Computed values

compound; space group; case; theory; result; experimental value
Zr3Ti2Fe2Pd4Sn5; P4_2/nmc; -; DFT (PBEsol); "shear modulus μ 62 GPa; elastic modulus 161 GPa"; -
Nb2MoTe4; P2_1/m; -; r2SCAN+rVV10; net magnetization 0.00 μB per atom; -
ZnScNb2N5; Cm; -; r2SCAN meta-GGA; "ρ_calc 5.47 g/cc; E_compound − E_competing phases 121 meV/atom; cohesive energy 5.78 eV per atom"; -
SrZr3CS5; C2/m; -; r2SCAN meta-GGA; atomic volume 20.4 A^3/atom; -
Nb2VTe4(20-1) surface; P2_1/m; -; r2SCAN+rVV10; workfunction 4.83 eV; -
AuTaWTe5; P1; -; r2SCAN+rVV10; "ρ_calc 8.39 g/cc; E_compound − E_competing phases 92 meV/atom; cohesive energy 4.27 eV per atom; D(EF) 0.35 per eV per atom"; -
Hf6N5; P6_3/mcm; -; r2SCAN meta-GGA; atomic volume 12.8 A^3/atom; -
lithium oxide; Pnma; -; r2SCAN meta-GGA; "ρ_calc 2.19 g/cc; E_compound − E_competing phases 89 meV/atom; cohesive energy 3.89 eV per atom"; Li2O (Fm-3m): density = 2.013 g/cm³ (given as specific gravity), cohesive energy = 279.7 kcal/mol (experimental atomization energy per formula unit)
MoMn5C3; Cm; -; r2SCAN meta-GGA; formation energy from the elements -0.03 eV per atom; -
Cs7Li5As28; Fd-3m; -; HSE06 hybrid DFT; formation energy from the elements -0.32 eV per atom; -
vanadium ditelluride; Pnnm; -; r2SCAN+rVV10; "site magnetic moment (max.) 2.40 Bohr magnetons; μ0M 0.00 T; magnetic energy difference ΔE = E_other − EFM (lowest-energy other order) -19.3 meV per magnetic atom"; -
B2O3; P3121; no spin; r2SCAN+rVV10; formation energy from the elements -2.50 eV per atom; B2O3 (hexagonal, P3121): formation enthalpy = -1272.8 kJ/mol (298 K)